DFT results

At the r²SCAN+rVV10//rev-vdW-DF2 level, the reaction CHCC* → CH* + C2* on Mo/Si-terminated tetragonal MoSi2(110) (remark: the same calculation in rev-vdW-DF2 missed its lab check; the saddle has no imaginary mode on a rigid slab; a much lower path may exist) shows an activation energy (Ea) relative to the adsorbed reactant state of 1.34 eV.